Within ωB97M-V/C-PCM//B3LYP-D4, the aqueous cleavage of the Ge-Si bond of Ge(SiH3)(OH)F-SiH3 (a cluster model of SiGe) by HF (3 further explicit waters, etchant at 1 mol/L, associative path) (remark: this method missed its lab check; in ωB97M-V/SMD it lies below a neighboring minimum, so is no barrier from that side) is found to have a Gibbs energy of activation for TS1 measured from the separated reactants (Ge-F formation and H transfer, 25 °C) of 30.4 kJ mol⁻¹.